Within r²SCAN+rVV10, Li2Ti4O9 (space group P-3c1, #165) is found to have a G of 75 GPa and an E of 192 GPa.
AuSb (space group Fm-3m, #225) was studied in DFT-r2SCAN, where its G equals 24 GPa and its E equals 66 GPa.
Cu2ZnSiS4 (space group Pmn21) was studied in r²SCAN+rVV10, where its G equals 38 GPa and its E equals 100 GPa.
K3FeO3 (space group C2/m, #12) was studied in DFT-r2SCAN, where its G equals 19 GPa and its E equals 49 GPa.
Mg2Pd3Sb (space group P-3m1, #164) was studied in DFT-r2SCAN, where its G equals 36 GPa and its E equals 99 GPa.
Within DFT-r2SCAN, CaAg2Ga (space group Pnma, #62) is found to have a G of 23 GPa and an E of 61 GPa.
Within DFT-r2SCAN, MgHf3O (space group Cmcm) is found to have a G of 79 GPa and an E of 194 GPa.
Rb2S2 (space group P-62m, #189) was studied in r²SCAN+rVV10, where its G equals 8 GPa and its E equals 22 GPa.
Within DFT-r2SCAN, Ti2TaC3 (space group Pnma, #62) is found to have a G of 220 GPa and an E of 527 GPa.
Y4ZnS2 (space group Cmcm, #63) was studied in DFT-r2SCAN, where its G equals 38 GPa and its E equals 96 GPa.
Ca2AsI (space group R-3m) was studied in DFT-r2SCAN, where its G equals 22 GPa and its E equals 53 GPa.
Ni2V4O9 (space group P1) was studied in r²SCAN+U, where its G equals 89 GPa and its E equals 234 GPa.
Within r²SCAN+rVV10, wurtzite-stannite Cu2CdSiS4 is found to have a G of 30 GPa and an E of 81 GPa.
Hf2Cr2C3 (space group C2/m, #12) (spin polarization neglected) was studied in DFT-r2SCAN, where its G equals 146 GPa and its E equals 360 GPa.
TiGeSi (space group Cmcm, #63) was studied in DFT-r2SCAN, where its G equals 93 GPa and its E equals 223 GPa.
RbLuMgS3 (space group Cmcm, #63) was studied in DFT-r2SCAN, where its G equals 18 GPa and its E equals 45 GPa.